Calculated properties

* delafossite AgScO2 (R-3m): r²SCANh magnetic moment 0.00 μB/atom
* NiSe3I2 (P-1): r²SCAN+rVV10 magnetic moment 0.00 μB/atom
* Li2MnO2 (Immm): r²SCAN+rVV10 magnetic moment 1.00 μB/atom
* LiMnH2 (R-3m): DFT-r2SCAN magnetic moment 0.00 μB/atom
* BaAg2Te2 (I4/mmm): DFT-r2SCAN magnetic moment 0.00 μB/atom
* LuNbPd2Sn2 (I-42d): DFT-r2SCAN magnetic moment 0.00 μB/atom
* Ra2SiO4 (C2/m): DFT-r2SCAN magnetic moment 0.00 μB/atom
* Rb2LiBr3 (Cmcm): r²SCAN+rVV10 magnetic moment 0.00 μB/atom